First-principles data

Ge₂NbSi₂W (C2/m) was studied in PET-OMAD-S (machine-learned potential), where its atomic volume equals 15 Å^3/atom.
Within SevenNet-0 (machine-learned potential), O₆RuScSr₂ (P4/mmm) (P4/mmm ordering, 67% unlike pairs) is found to have an atomic volume of 13 Å^3/atom.
Within MACE-MPA-0 (machine-learned potential), GeMnSm (P4/nmm) is found to have a bulk elastic modulus of 62 GPa.
dizinc stannate (Zn₂SnO₄) (I4̄2d) (at 2.5 GPa) was studied in HSE06, where its a-axis lattice constant equals 7.279 Å, its lattice constant c equals 6.717 Å, its crystallographic density Dx equals 5.850 g/cm³, its nearest-neighbor distance averaged over all atoms equals 1.958 Å and its average distance from the Sn site to its 4 nearest neighbors equals 1.956 Å. When Zn2SnO4 (spinel, Fd-3m) at ambient pressure is measured, the density is 6.393 g/cm³ (X-ray density).
Within HSE06, BaCaPb (Pnma) is found to have a theoretical minimum vertical band gap of 0.684 eV.
GeSi₈Sn₃ (Cm) was studied in PBEsol, where its atomic volume equals 25 Å^3/atom.
Within r2SCAN, Ru3NiAl4 (Cmmm) is found to have a distance from nickel to the furthest atom in its first coordination sphere of 3.001 Å.
AsSn₂Ta₆ (P6̄2m) was studied in PBEsol (remark: without LO-TO splitting), where its highest Γ-point phonon frequency equals 297 cm^-1.
C4H12Cl2CoN20 (P4nc) (at 4 GPa) was studied in vdW-DF, where its theoretical band gap Eg equals 1.2 eV.
CoFe₅Ni (Cm) (ε_biax = -1.5% in the (100) plane) was studied in GAM, where its atomic volume equals 12 Å^3/atom.
bismuth cobaltate (BiCoO₃) (R3m) was studied in r2SCAN, where its crystallographic density Dx equals 8.873 g/cm³, its nearest-neighbor distance averaged over all atoms equals 1.978 Å, its a-axis lattice constant equals 5.458 Å, its lattice constant c equals 6.876 Å and its average distance from the Co site to its 6 nearest neighbors equals 1.956 Å.
Cu₄In₃Sb₂Sn₃ (R3m) was studied in MACE-MPA-0 (machine-learned potential), where its elastic modulus C44 equals 15.33 GPa, its ν_VRH equals 0.408, its polycrystalline longitudinal sound velocity equals 3.188 km/s, its aggregate shear-wave velocity VS equals 1.255 km/s and its Debye temperature (elastic) equals 148.6 K.